- tetragonal ordered W0.875Mo0.125 (P-4m2), Zr_W (site 2 of 3), Zr doping level: 3.57%: DFT (PBEsol) average DOS within approximately ±0.4 eV of the Fermi level 0.465 states/eV per atom
- Ta2NbRu9 (Cmmm): DFT (PBEsol) average DOS within approximately ±0.4 eV of the Fermi level 1.084 states/eV per atom
- C15 CaRh2, Rh_Ca^0, simulation box of 24 atoms: DFT (PBEsol) average DOS within approximately ±0.4 eV of the Fermi level 1.122 states/eV per atom
- TaW2MoS8 (Pmm2), P substituting for S (next to 2 Ta and 1 W), 1 in 16: DFT (PBE) average DOS within approximately ±0.4 eV of the Fermi level 0.257 states/eV per atom
- Rb2KVF6 (Fm-3m): DFT (PBEsol) (remark: doubtful) average DOS within approximately ±0.4 eV of the Fermi level 0.383 states/eV per atom, spin polarisation of the electronic states near the Fermi level 100 %
- TiVO4 (I-4m2): MS2 average DOS within approximately ±0.4 eV of the Fermi level 0.427 states/eV per atom, spin polarisation of the electronic states near the Fermi level 99.60 %, maximum site-projected spin moment 1.058 μ_B
- orthorhombic ordered Zr0.5Ti0.5Si2 (Amm2), Va_Ti^0, simulation box of 30 atoms: r2SCAN meta-GGA average DOS within approximately ±0.4 eV of the Fermi level 0.240 states/eV per atom
- Hf2AuAl3 (R-3m): DFT (PBEsol) average DOS within approximately ±0.4 eV of the Fermi level 0.622 states/eV per atom